Simulation summary

According to DFT-r2SCAN, Mn6V5Si in Cmmm has a shortest V–Mn bond length of 2.54 angstrom and a shortest Mn–Si bond length of 2.58 angstrom.
According to DFT-r2SCAN, CrFeAlB2 in Amm2 (remark: metallic, and in good metals electrons carry most of the heat) has a B/G of 1.34, a longitudinal wave velocity of 8.80 km/s, a transverse wave speed cT of 5.38 km/s, an average acoustic velocity of 5.94 km/s, a Debye temperature TD of 844 K and a lower limit of lattice thermal conductivity of 2.5 W/(m·K).
According to DFT-r2SCAN, Pb2Na2Ge2O7 in P-3 has a CBM effective mass of 0.53 m_0.
According to r²SCAN+rVV10, FeRbS2 in Immm has a principal EFG component Vzz at the Rb site of 4.07 ×10²¹ V/m², a Rb-site field-gradient asymmetry parameter of 0.09, a magnitude of CQ(Rb) of 13.1 MHz, a frequency of the uppermost Rb NQR line of 6.58 MHz, a principal EFG component Vzz at the Fe site of -2.42 ×10²¹ V/m² and a Fe-site field-gradient asymmetry parameter of 0.18.
At the DFT-r2SCAN level, HfMg4 in I4/mmm shows an imaginary dielectric function ε2 (interband only) at 3 eV of 7.5 and an imaginary dielectric function ε2 (interband only) at 5 eV of 2.3.
According to DFT-r2SCAN, GaRh3Mg2 in Cmmm has an imaginary dielectric function ε2 (interband only) at 0.5 eV of 36, an imaginary dielectric function ε2 (interband only) at 0.75 eV of 27, an imaginary dielectric function ε2 (interband only) at 1 eV of 19, an imaginary dielectric function ε2 (interband only) at 1.25 eV of 13, an imaginary dielectric function ε2 (interband only) at 1.5 eV of 12 and an imaginary dielectric function ε2 (interband only) at 2 eV of 14.
At the DFT-r2SCAN level, BiAgBa2O6 in C2/m shows a VB1–VB2 splitting of 0.06 eV.
At the DFT-r2SCAN level, Ga16Pd3Y4 in P4/mmm shows a CIELAB lightness L* of 83, a CIE 1976 a* coordinate of 1, a CIELAB b* of 0.00 and a colour coordinate C* (CIELAB) of 1.